Crystal, Space group, System, Method, Remark, Result
trigonal Al2Mg2SeTe4, "P-3m1, #164", +0.5% uniaxial deformation along [1-100], HSE06+D3, -, "computed direct gap Eg,dir 1.705 eV"
hexagonal B2Ir3Y, "P6/mmm, #191", -, LDA (VWN), -, density of states within about 0.2 eV of the Fermi energy 0.338 states/eV per atom
Pt2Cu3, R-3m, +1.2% biaxial strain in the (0001) plane, MEAM (force field), without LO-TO splitting, maximum zone-center phonon frequency (no LO-TO splitting) 195 cm⁻¹
Li2GeF6, P-31m, -, RS-DDH, -, "computed direct gap Eg,dir 11.78 eV"